DFT results

Q: What does revPBE give for monoclinic SnGe2C3 (space group Cm, No. 8) (remark: doubtful: it includes the strain energy of another functional's geometry)?
A: The energy relative to the Imm2 ordering is 17.29 meV atom⁻¹.

Q: What does PBEsol+U give for orthorhombic SnSiO4 (space group Cmmm, No. 65)?
A: The V/N is 10.1 Å³ per atom.

Q: What does PBE+D3(BJ) give for tetragonal MgAg2SiS4 (space group I-4, No. 82) ((001)-plane biaxial strain: +4.5%, cell clamped out of plane)?
A: The theoretical bandgap is 1.53 eV.

Q: What does PBE+D3(BJ) give for monoclinic AlB7N6As2 (space group Pm, No. 6) (in the AlB7N6P2 lattice)?
A: The average nearest-neighbor distance is 1.607 Å and the d_avg (As site to first-shell neighbours) is 2.492 Å.

Task: estimate the PBEsol result for Cu3Au-type PtNi3.
Answer: C44 141.5 GPa and maximum site-projected spin moment 0.681 μB

Task: estimate the MACE-MPA-0 (machine-learned potential) result for hexagonal Ag-In compound AgIn (space group P-6m2, No. 187) (biaxially strained by +1% in the (11-20) plane).
Answer: V/N 21.3 Å³ per atom

Q: What does TPSS give for monoclinic scandium tantalum oxide ScTaO4 (space group Pc, No. 7) (6 GPa) (remark: doubtful)?
A: The directionally averaged hole effective mass (harmonic mean) is 2.588 m₀.

Q: What does HSE06@PBE give for trigonal gallium aluminum nitride GaAlN2 (space group P3m1, No. 156)?
A: The theoretical bandgap is 4.22 eV.

Q: What does WC give for monoclinic Fe-Co-Ni compound Fe7Co5Ni2 (space group P2/m, No. 10) (biaxially strained by +2% in the (001) plane)?
A: The mean density of states in a window of roughly ±0.4 eV centred on EF is 0.924 states/eV per atom, the spin polarisation in the vicinity of the Fermi level is -62.58 % and the maximum site-projected spin moment is 2.747 μB.

Q: What does PBEsol give for CuPt-ordered InGaAs2 (biaxially strained by +1.2% in the (0001) plane)?
A: The V/N is 26.0 Å³ per atom.

Task: estimate the PBEsol result for orthorhombic hafnium zirconium niobium silicide HfZrNb2Si8 (space group Imm2, No. 44).
Answer: ΔHf -0.59 eV per atom

Q: What does CHGNet 0.3.0 (machine-learned potential) give for Si-I?
A: The G_Hill is 42.05 GPa, the Hill-averaged Young's modulus is 105.2 GPa, the C11 is 118.7 GPa, the C12 is 46.04 GPa, the C44 is 46.39 GPa and the VRH Poisson's ratio is 0.251.
When Si (Fd-3m) is measured, the shear modulus is 65 GPa, the Young's modulus is 170 GPa (single crystal, bulk value), the C11 is 165.7 GPa (single crystal, 298 K, adiabatic), the C12 is 64 GPa (single crystal, 300 K), the C44 is 79.2 GPa (diamond, single crystal) and the Poisson's ratio is 0.28 (diamond cubic, 300 K, (100) orientation).

Q: What does PBE give for NaLaZr2O6 (space group Pmma) (+1.2% biaxial strain in the (010) plane)?
A: The theoretical bandgap is 3.59 eV.

Task: estimate the PBE result for NbMnFe4 (space group P-6m2) (+2% biaxial strain in the (0001) plane).
Answer: V/N 13.1 Å³ per atom

Q: What does PBEsol give for WMo6 (space group Fmmm) (-2% biaxial strain in the (010) plane)?
A: The theoretical bandgap is 0.00 eV.

Q: What does MACE-MPA-0+D3(BJ) (machine-learned potential) give for monoclinic cerium tin oxide Ce3SnO8 (space group C2/m, No. 12) (remark: without LO-TO splitting)?
A: The highest optical phonon frequency at Γ is 561 cm^-1.

Q: What does PBE give for rhombohedral Ru4Ge3Si (space group R3, No. 146) (biaxially strained by -1% in the (0001) plane)?
A: The E(ε) − E(0) is 3.607 meV atom⁻¹ and the mean in-plane normal stress in the tension-positive convention is -3.931 GPa.

Task: estimate the mBJ result for BiFeO3 (space group P4mm) (+0.8% biaxial strain in the (001) plane).
Answer: magnetic moment 0.00 Bohr magnetons per atom
In experiments on BiFeO3 (perovskite), the saturation moment per atom is 0.01 μB (in a saturating field, 5 K, weak ferromagnetism of canted antiferromagnet, epitaxial film, SQUID magnetometry).

Task: estimate the SevenNet-l3i5 (machine-learned potential) result for Sr2ZrNbO6 (space group P4/mmm).
Answer: bulk modulus 155 GPa

Q: What does CHGNet 0.3.0+D3(BJ) (machine-learned potential) give for 19H-SiC (biaxially strained by +2.4% in the (0001) plane)?
A: The E(ε) − E(0) is 12.41 meV atom⁻¹ and the mean in-plane normal stress in the tension-positive convention is 8.447 GPa.

Q: What does PBEsol give for tetragonal Ca2SO (space group P4/mmm, No. 123)?
A: The theoretical minimum vertical band gap is 2.189 eV.

Q: What does PBE give for hexagonal potassium molybdenum silver carbide KMo2AgC2 (space group P-6m2, No. 187) (-1.5% uniaxial strain parallel to [0001])?
A: The a-axis lattice constant is 3.166 Å, the lattice constant c is 10.80 Å, the theoretical density is 6.431 g cm⁻³, the average nearest-neighbor distance is 2.315 Å, the smallest first-neighbour distance of potassium is 2.885 Å and the maximum first-shell bond length around potassium is 3.166 Å.

Q: What does PBE give for monoclinic iridium platinum silicide IrPt3Si4 (space group Pm, No. 6) (biaxially strained by -1.5% in the (001) plane)?
A: The V/N is 14.8 Å³ per atom.

Q: What does PET-MAD-S 1.6 (machine-learned potential) give for cubic cadmium mercury telluride CdHg3Te4 (space group P-43m, No. 215)?
A: The G_Hill is 8.21 GPa, the Hill-averaged Young's modulus is 22.97 GPa, the C11 is 42.88 GPa, the C12 is 35.56 GPa, the C44 is 13.97 GPa and the VRH Poisson's ratio is 0.399.

Task: estimate the GW (G₀W₀@PBE) result for Zn3SeTe2 (space group P3m1).
Answer: theoretical bandgap 1.05 eV

Q: What does PW91 give for rhombohedral Pb2CGe (space group R3m, No. 160)?
A: The total density of states (TDOS) at EF is 0.274 states/eV per atom and the Fermi velocity averaged over the Fermi surface is 7.648 10⁵ m/s.

Q: What does r2SCAN give for monoclinic CSi9 (space group Cm, No. 8) (-3.6% uniaxial strain parallel to [001])?
A: The a-axis lattice constant is 12.19 Å, the lattice parameter b is 3.711 Å, the lattice constant c is 8.743 Å, the theoretical density is 2.528 g cm⁻³, the average nearest-neighbor distance is 2.158 Å and the smallest first-neighbour distance of silicon is 1.894 Å.

Q: What does optB88-vdW give for tetragonal strontium vanadium antimonide SrVSb2 (space group I4/mmm, No. 139) (in the SrVBi2 lattice)?
A: The magnetic moment is 0.72 Bohr magnetons per atom.

Q: What does PBEsol give for Co4GeSi (space group P-6m2) (at 2.5 GPa)?
A: The a-axis lattice constant is 3.897 Å, the lattice constant c is 4.876 Å, the theoretical density is 8.712 g cm⁻³, the average nearest-neighbor distance is 2.299 Å and the d_avg (Co site to first-shell neighbours) is 2.503 Å.

Q: What does r2SCAN give for trigonal GeSi3C3Sn (space group P3m1, No. 156) (12 GPa)?
A: The V/N is 13.1 Å³ per atom.

Q: What does MACE-MPA-0 (machine-learned potential) give for LiLaZrTiO6 (space group P2/m)?
A: The bulk modulus is 164 GPa.

Task: estimate the AM05 result for hexagonal manganese selenide MnSe (space group P63/mmc, No. 194) (in the NiSe lattice).
Answer: theoretical bandgap 0.00 eV
When unstrained MnSe (NaCl type, Fm-3m) is measured, the band gap is 2.5 eV.